Formula; Symmetry; Case; Theory; Remark; Result
Ge2Ga2Te5; No. 164; -; LDA; doubtful: it includes the strain energy of another functional's geometry; formation energy per atom -0.12 eV/atom
Cd2SnSiO6; No. 146; -1.2% isotropic strain within the (10-10) plane; HSE06@PBE; -; calculated Eg^dir 3.396 eV
Al3Ir; No. 194; -; r2SCAN; -; DOS within ~0.2 eV of EF 0.269 states/eV per atom
Pb4SnSe5; I4/mmm; +3% biaxial strain in the (001) plane, other dimensions held; HSE06; -; calculated Eg^dir 0.516 eV
CaMg2Pb; P4/mmm; -; LDA; -; "DOS within ~0.2 eV of EF 0.540 states/eV per atom; Fermi velocity averaged over the Fermi surface 6.614 10⁵ m/s"
SnO2; -; atomically thin sheet; r2SCAN; -; E_vac − E_VBM 8.73 eV
ZrWN2; P-6; -2% biaxial strain in the (0001) plane; PET-OMat-S (machine-learned potential); -; "total energy per atom referenced to zero strain 17.28 meV per atom; average in-plane stress (tensile positive) -11.87 GPa"
gamma''-FeN; -; under uniaxial strain of -0.8% in the [110] direction; PBE; -; calculated VBM–CBM gap 0.00 eV
CoSi; Pnma; -; PBE; -; volume per atom 11.7 Å³/atom
NiAg2Zn; P4/mmm; -; r2SCAN; -; "DOS within ~0.2 eV of EF 0.283 states/eV per atom; Fermi velocity averaged over the Fermi surface 6.680 10⁵ m/s"
Si6CGe5; P3m1; +3% biaxial strain in the (0001) plane; r2SCAN; -; DOS within ~0.4 eV of EF 0.065 states/eV per atom
Pb2RuNbO6; P4/mmm; +2% biaxial strain in the (001) plane, other dimensions held; PBE; -; "mean NN distance 2.168 Å; smallest first-neighbour distance of oxygen 1.966 Å; first-shell O bond distance (max.) 2.067 Å"
Ti2CoCu; No. 123; under uniaxial strain of -2% in the [100] direction; PBEsol; -; volume per atom 13.2 Å³/atom
Pb2TiSnO6; P4/mmm; at 10 GPa; PBEsol; -; "cell length a 3.941 Å; c-axis length 7.839 Å; ρ_calc 9.232 g/cm^3; mean NN distance 2.098 Å; smallest first-neighbour distance of titanium 1.890 Å; first-shell Ti bond distance (max.) 1.971 Å"
NiAgCu2; No. 160; -; SevenNet-l3i5 (machine-learned potential); -; volume per atom 13.4 Å³/atom
W4SeS7; No. 8; under biaxial strain of -3% in the (100) plane, other dimensions fixed; GFN1-xTB (tight binding); doubtful: it relaxed to a cell whose proportions differ from the given one's by over 8%; me* 0.55 m₀
W2MoTe2SSe3; -; sheet, -0.75% biaxial strain in its plane; HSE06@PBE; -; calculated Eg^dir 1.932 eV
CoPt3SiGe3; No. 6; -; AM05; -; DOS within ~0.2 eV of EF 0.312 states/eV per atom
TiSi2O6; No. 21; under biaxial strain of -3% in the (001) plane, other dimensions fixed; r2SCAN0; -; calculated Eg^dir 7.307 eV
NbN; No. 225; -; PBE+rVV10L; -; "DOS within ~0.2 eV of EF 0.484 states/eV per atom; Fermi velocity averaged over the Fermi surface 8.102 10⁵ m/s; energy relative to the WC-type phase 203.6 meV per atom"
TaVO5; No. 11; sheared by +3.6% between the [100] and [010] axes; optB88-vdW; doubtful: the cells may differ in a second way, such as a distortion that only some of them made, so their differences needn't come from the stated change; orientationally averaged effective hole mass (harmonic average) 2.531 m₀
AlP; No. 166; -; PBE; without LO-TO splitting; highest optical phonon frequency at Γ 452 cm⁻¹
VMo3S6Se2; No. 6; -; PBE+D3(BJ); -; volume per atom 17.6 Å³/atom
CaAl2Si2; No. 164; +1% isotropic strain within the (0001) plane; SevenNet-0 (machine-learned potential); -; "total energy per atom referenced to zero strain 0.929 meV per atom; average in-plane stress (tensile positive) 0.699 GPa"